First-principles data

H$_6$FeO$_3$F$_3$ in R3m, rhombohedral | PBEsol (remark: not the ground state; doubtful) | calculated band gap 1.09 eV